orthorhombic GaB₂As₃ (space group Imm2, No. 44) by DFT (PBE) -> lowest zone-center optical phonon frequency (negative if imaginary) 97.45 cm⁻¹
WC-type molybdenum mononitride by r2SCAN meta-GGA -> lowest zone-center optical phonon frequency (negative if imaginary) 493.3 cm⁻¹